optB88-vdW//rev-vdW-DF2 predicts that the reaction H2* → 2 H* on Ir(211) precovered with 2.2 (MeCp) per nm² (1.82 nm² cell) (remark: the same calculation in rev-vdW-DF2 missed its lab check on clean surfaces' barriers; the barrier may be too high, as the path starts above the reactants' lowest state; the saddle is mainly another motion than the bond's breaking) has an activation barrier for the back reaction starting from separately adsorbed products of 1.48 eV and a TS energy vs. gas-phase reactant of 0.26 eV.